TASK gives a near-interface oxygen interstitial in a-HfO$_2$/ML-MoS$_2$ (0.2 Å into the monolayer MoS2 from interface 2, bonded to 1 Hf + 1 S at charge 0, bonded to 1 H + 2 Hf at charge -2) (remark: one site in one model; one charge is only metastable; the defect moves or rebonds away from this site; its depth differs with its charge; the same calculation in HSE06 missed its lab check) an E$_t$ − E$_V$ (0/-2, ML MoS$_2$) of 1.96 eV and an E$_t$ − E$_V$ (-1/-2, ML MoS$_2$) of 1.81 eV.
HISS predicts that V_O near the a-SiO$_2$/1L-MoS$_2$ interface (at a depth of 3.5 Å in amorphous SiO$_2$ from interface 2, 2-fold coordinated by Si) (remark: one site in one model; includes a wider rearrangement of the stack; not converged with the cell's size; the same calculation in HSE06 missed its lab check) has an E$_t$ − E$_V$ (+2/0, ML MoS$_2$) of 0.39 eV.